First-principles data

Q: What does DFT (PBEsol) give for N substituting for C (site 2 of 3) in TiTa2V3C3 (P3m1) (16.7% N)?
A: The density of states within about 0.4 eV of the Fermi level is 0.607 states/eV per atom.